Within r2SCAN+rVV10, ordered Ga3.5Al3.5O9 (R32) is found to have a density of 4.16 g/cm³, an energy above competing phases of 97 meV/atom and a cohesive energy of 5.67 eV/atom.
Within DFT-LDA, Au4YLi (F-43m) is found to have a density of 13.13 g/cm³, an energy above competing phases of 137 meV/atom and a states at Fermi level of 0.41 per eV per atom.
ZrVBi (I4/mmm) was studied in r2SCAN+rVV10, where its density equals 9.02 g/cm³, its energy above competing phases equals 116 meV/atom, its cohesive energy equals 4.71 eV/atom and its states at Fermi level equals 0.62 per eV per atom.
Within r2SCAN meta-GGA, V4ThLa3O12 (Pm) is found to have a density of 7.10 g/cm³, an energy above competing phases of 26 meV/atom and a cohesive energy of 6.82 eV/atom.
Within r2SCAN+D4, GaPtTe3Cl (P-3m1) is found to have a density of 6.58 g/cm³, an energy above competing phases of 37 meV/atom and a states at Fermi level of 0.14 per eV per atom.
La2N2S (C2/c) was studied in r2SCAN meta-GGA, where its density equals 5.86 g/cm³, its energy above competing phases equals -45 meV/atom and its cohesive energy equals 5.87 eV/atom.
AgAuIn2S4 (I-42m) was studied in r2SCAN+rVV10, where its density equals 5.73 g/cm³, its energy above competing phases equals 92 meV/atom and its cohesive energy equals 3.50 eV/atom.
Within r2SCAN+rVV10, TlPt2Se3 (P-3m1) is found to have a density of 10.00 g/cm³, an energy above competing phases of -64 meV/atom and a cohesive energy of 4.28 eV/atom.
ordered Na3Sb0.5P0.5 (I41/amd) was studied in r2SCAN+rVV10, where its density equals 2.62 g/cm³, its energy above competing phases equals 32 meV/atom and its cohesive energy equals 2.13 eV/atom.
Within r2SCAN meta-GGA, Ca8Al3 (P-1) is found to have a density of 1.89 g/cm³, a cohesive energy of 2.68 eV/atom and a states at Fermi level of 0.34 per eV per atom.
LiAlO2 (P41212) was studied in r2SCAN meta-GGA, where its density equals 2.63 g/cm³, its energy above competing phases equals 11 meV/atom and its cohesive energy equals 5.67 eV/atom. Experimentally, it has a density of 2.55 g/cm³ (γ).
Within r2SCAN meta-GGA, WBe4N4 (P3m1) is found to have a density of 6.60 g/cm³, an energy above competing phases of 22 meV/atom and a cohesive energy of 5.75 eV/atom.
Within r2SCAN meta-GGA, PtNi3ScLa3 (Pmm2) is found to have a density of 7.87 g/cm³, a cohesive energy of 4.95 eV/atom and a states at Fermi level of 0.723 per eV per atom.
BiTiP3O12 (R-3) was studied in r2SCAN+U+rVV10, where its density equals 3.94 g/cm³ and its energy above competing phases equals 87 meV/atom.
Within r2SCAN meta-GGA, Sc2ZrGe3 (Cmcm) is found to have a density of 5.83 g/cm³, an energy above competing phases of 0 meV/atom, a cohesive energy of 5.12 eV/atom and a states at Fermi level of 0.35 per eV per atom.
InSiS (R-3m) was studied in optB86b-vdW, where its density equals 3.94 g/cm³ and its energy above competing phases equals 41 meV/atom.